[strained cells' levels (r2SCAN, without spin-orbit coupling)] GaAlTe2 (R3m), temperature: 600, bands: hse06, carriers: electrons, doping: 19: electrons' deformation potential = 2.2 eV
[strained cells' levels (r2SCAN, without spin-orbit coupling)] ZnBiSb (P41212), temperature: 600, bands: hse06, carriers: electrons, doping: 19: electrons' deformation potential = 1.3 eV
[strained cells' levels (r2SCAN, without spin-orbit coupling)] Ag1 Cu1 Ga1 In1 Te4 (I-4, tetragonal): electrons' deformation potential = 6.5 eV
[strained cells' levels (r2SCAN, without spin-orbit coupling)] KSnSb (P63mc), temperature: 600, bands: hse06, carriers: electrons, doping: 19: electrons' deformation potential = 2.1 eV
[strained cells' levels (r2SCAN, without spin-orbit coupling)] In1 Se1 Te1 Y1 (R3m, rhombohedral), temperature: 300, bands: hse06, carriers: electrons, doping: 19: electrons' deformation potential = 2.3 eV
[strained cells' levels (r2SCAN, without spin-orbit coupling)] ZnInGaO4 (Imma), temperature: 300, bands: hse06, carriers: electrons, doping: 19: electrons' deformation potential = 6.0 eV
[strained cells' levels (r2SCAN, without spin-orbit coupling)] I2 Sn1 Sr3 (C2/c, monoclinic): electrons' deformation potential = 2.8 eV
[strained cells' levels (r2SCAN, without spin-orbit coupling)] Cu2 Mg1 O4 (I41/amd, tetragonal): electrons' deformation potential = 1.2 eV
[strained cells' levels (r2SCAN, without spin-orbit coupling)] Cs1 Cu3 O2 (P-3m1, trigonal), temperature: 900, bands: hse06, carriers: electrons, doping: 19: electrons' deformation potential = 1.0 eV
[strained cells' levels (r2SCAN, without spin-orbit coupling)] Na6LaSb3 (Immm): electrons' deformation potential = 0.9 eV
[strained cells' levels (r2SCAN, without spin-orbit coupling)] Hg2 Mo1 S2 Se6 W3 (R-3m, rhombohedral): electrons' deformation potential = 0.9 eV
[strained cells' levels (r2SCAN, without spin-orbit coupling)] Ba2 O6 Te1 Zn1 (Fm-3m, cubic), temperature: 300, bands: hse06, carriers: electrons, doping: 19: electrons' deformation potential = 6.4 eV